Computed values

| crystal | symmetry | theory | onset of direct absorption at 1 per μm [eV] | calculated onset above band gap [eV] | onset of direct absorption at 10 per μm [eV] | direct absorption at 589 nm [per μm] | efficiency of an ideal solar cell 0.5 μm thick by direct absorption [%] |
|---|---|---|---|---|---|---|---|
| RbTl₂Ni₂F₇ | I4/mmm | r²SCAN+U shifted to the HSE06 gap | 4.95 | 0.00 | 5.13 | 0.00 | 0.0 |
| Rb2SrI2Cl2 | I4/mmm | r²SCAN+rVV10 shifted to the HSE06 gap | 4.99 | 0.04 | 5.90 | 0.00 | 0.0 |
| KPbB₅O₉ | P2₁/c | r²SCAN shifted to the HSE06 gap with spin–orbit coupling | 5.41 | 0.00 | 5.60 | 0.00 | 0.0 |
| C11H13ClN2O2 | P21 | r²SCAN+rVV10 shifted to the HSE06 gap | 4.17 | 0.00 | 4.21 | 0.00 | 0.0 |